First-principles data

Q: What does r²SCAN give for SrMgNiH4 [P213, #198]?
A: The Sr-projected mean phonon frequency is 104 cm-1, the Mg-projected mean phonon frequency is 252 cm-1, the Ni-projected mean phonon frequency is 185 cm-1 and the H-projected mean phonon frequency is 957 cm-1.